formula & space group & theory & bulk modulus [GPa] \\
\hline
Mg10N & R-3m & r2SCAN meta-GGA & 46 \\